Calculated properties

Task: estimate the r2SCAN result for the recoil ejection of TiO from the surface of initially bare TiN(100), then modified (N replaced by 2 O: 2.8 per nm²) (kick along the outward normal to the group TiO as a whole, which has 3 Ti-N and 2 Ti-O bonds to the surface and whose Ti lies 1.64 Å below the highest atom, 0.71 nm² cell at 0 K).
Answer: mean Bader charge of the O bonded to it (before the kick) -1.37 e